First-principles data

- OsSn<sub>2</sub> in Fmmm: SevenNet-0 (machine-learned potential) volume 20.4 Å³/atom
- ordered PbSe<sub>0.5</sub>Te<sub>0.5</sub> in R-3m: GFN1-xTB (tight binding) volume 27.9 Å³/atom